DFT results

Calculations on a free-standing (011) film of 8 cation layers cut from polar orthorhombic (Pca21) Hf0.5Zr0.5O2 (polar axis c, Hf and Zr in alternate planes, with 1 × (O replaced by NH) on each face per 37 Å² cell) with r2SCAN on r2SCAN+rVV10 geometries (remark: not checked against measurements; includes the effect of the field from its faces' net charge; it may have no barrier to the lower form; only metastable) yield an excess energy per surface area (mean of both faces, relative to the crystal and free NH3 and H2O at 0 K) of 2.255 J/m² and an energy relative to the bulk monoclinic (P21/c) phase and free NH3 and H2O at 0 K of 714.2 meV per cation. With one-shot HSE06 on r2SCAN+rVV10 orbitals and geometries, we obtain for a polar o-phase (Pca21) HfO2 (001) film with 6 layers of metal ions and vacuum on both sides (polar axis c, with 2 H2O taken up on each face per 26 Å² cell, faces named by its polarization as cut) (remark: not checked against measurements; the film left that phase as it relaxed, and what it became depends on the search) an excess energy per surface area (mean of both faces, relative to the crystal and free H2O at 0 K) of -0.140 J/m² and an energy relative to the bulk monoclinic (P21/c) phase and free H2O at 0 K of 33.6 meV per cation. Calculations on a free-standing (001) film of 6 cation layers cut from polar orthorhombic (Pca21) ZrO2 (polar axis c, with 2 NH3 taken up on each face per 27 Å² cell, faces named by its polarization as cut) with r2SCAN+rVV10 (remark: not checked against measurements; the film left that phase as it relaxed, and what it became depends on the search) yield an excess energy per surface area (mean of both faces, relative to the crystal and free NH3 at 0 K) of 0.516 J/m² and an energy relative to the bulk monoclinic (P21/c) phase and free NH3 at 0 K of 178.0 meV per cation.